Simulation summary

| crystal | space group | system | method | remark | result | measured |
|---|---|---|---|---|---|---|
| RhSiV | Pnma | no spin | DFT-r2SCAN | - | theoretical band-gap energy 0.00 eV | - |
| H₆LiRuY | F4̄3m | - | DD-r²SCANH with spin-orbit coupling | - | theoretical band-gap energy 4.55 eV | - |
| HgNa | P4/mmm | - | DFT-r2SCAN | - | theoretical density 7.48 g/cm3; cohesion energy 1.02 eV/atom; N(EF) 0.398 per eV per atom | - |
| Mg₁₂Sn₇Sr₂ | P6̄ | temperature: 300 | Boltzmann equation in PET-MAD, on a structure that the potential relaxed and DFT didn't | - | ratio of coherences' conductivity κC to total lattice thermal conductivity at 300 K (Boltzmann equation, machine-learned force field) 18 %; Γ_4ph/Γ_total of heat-carrying modes (300 K, BTE, ML potential) 10 %; phonon mean-free-path at a normalised accumulated thermal conductivity of 0.5 at 300 K (Peierls–Boltzmann equation, ML interatomic potential) 14.7 nm; κph(300 K) along a from Boltzmann transport with a machine-learned force field 0.89 W/m·K; κ_lat along the b axis at 300 K from the phonon Boltzmann equation with a machine-learned potential 0.89 W/m·K; c-axis lattice thermal conductivity at 300 K from the Boltzmann transport equation with a machine-learned potential 1.58 W/m·K | - |
| Cu₃Se₂TaTe₂ | Cmm2 | - | DFT-r2SCAN | - | hole effective mass in the heaviest direction 0.84 m0; VB1–VB2 splitting at the VBM 0.08 eV | - |
| cubic caesium calcium chloride | - | - | r²SCAN+rVV10 | - | ΔEf -2.69 eV/atom | - |
| lithium tetrahydridoborate | P4₂/mnm | - | rev-vdW-DF2 | - | net magnetic moment μ 0.00 Bohr magnetons per atom | - |
| γ′-gallium monoselenide | - | - | r²SCAN with spin-orbit coupling | - | valence-band-edge spin splitting calculated with r²SCAN 0.000 meV; Rashba parameter at the VBM (r2SCAN) 0.00 eV Å; r²SCAN spin-splitting energy ΔE at the CBM 0.000 meV; r²SCAN conduction-band-edge Rashba constant 0.00 eV Å; valley splitting at the valence band maximum (r2SCAN) 0.000 meV | - |
| PbSc2Br6Cl2 | P2 | - | DFT-r2SCAN | without LO-TO splitting | maximum zone-center phonon frequency (no LO-TO splitting) 315 cm-1 | - |
| CaCdH | P4/nmm | - | DFT-r2SCAN | - | net magnetic moment μ 0.00 Bohr magnetons per atom | - |
| L12 MnZn₃ | - | - | DFT-r2SCAN | - | energy width of the hyperbolic regime 0.00 eV; CIE 1976 a,b chroma 1; CIE 1976 lightness (L*) 82; CIELAB a* 1; b* value 1; lowest principal plasma energy 4.14 eV | - |
| PrIr2Si2 | P4/nmm | - | DFT-r2SCAN | - | ΔEf -1.10 eV/atom | - |
| cubic CsGeCl3 | Pm-3m | - | r²SCAN+rVV10 | - | net magnetic moment μ 0.00 Bohr magnetons per atom | - |
| HgNaO₄P | Cmcm | - | DFT-r2SCAN | - | cell volume per atom 12.7 Å3/atom | - |
| CsHgK₃S₂ | P3m1 | - | r²SCAN with spin-orbit coupling | - | r²SCAN conduction-band-edge Rashba constant 0.14 eV Å; uniaxial spin fraction at the CB edge (r2SCAN) 68 %; r2SCAN overall share of conduction-band-edge spins along a single axis 67 %; valley splitting at the valence band maximum (r2SCAN) 0.000 meV | - |
| AsNa₂PPt | Cmcm | - | DFT-PBE | - | cell volume per atom 21.8 Å3/atom | - |
| Ag₂BrCl | P4mm | - | vdW-DF-cx | - | net magnetic moment μ 0.00 Bohr magnetons per atom | - |
| NaNbSi₂O₇·3H₂O | P1 | - | DFT-r2SCAN | - | net magnetic moment μ 0.00 Bohr magnetons per atom | - |
| Ba(SH)2 | P21/m | - | r²SCAN+rVV10 | - | theoretical density 2.96 g/cm3; cohesion energy 3.72 eV/atom | - |
| LaPt6B2 | P6/mmm | - | DFT-r2SCAN | - | cell volume per atom 16.9 Å3/atom | - |
| AuPH2 | P4222 | - | an optimally tuned hybrid (PBE-based) | - | tuned fraction of short-range exact exchange 32.0 %; spatial spread of the Wannier orbital on which the hybrid functional is tuned 1.07 Å² | - |
| Ag₂HgSe₄Si | Pc | - | r²SCAN+rVV10 | - | net magnetic moment μ 0.00 Bohr magnetons per atom | - |
| lanthanum hydroxide oxide | P2₁3 | - | DFT-r2SCAN | - | shear elastic modulus 33.4 GPa; Young's modulus E 89.9 GPa | - |
| B2O3 | P41212 | - | DD-r²SCANH | - | theoretical band-gap energy 10.87 eV | B2O3 (amorphous): optical gap 7.2 eV |